* m-ZrO2, Mg at the Zr position next to Y at the Zr position (Mg_Zr–Y_Zr), charge 0, spin 1/2, about C1 symmetry, nucleus: Zr with 7 O at 2.06 to 2.32 Å, 2.32 Å from the atom with the most spin: DFT-HSE06 (remark: the isotropic part lacks core polarization) b(⁹¹Zr) (axial hf coupling, A∥ = a + 2b) -0.55 MHz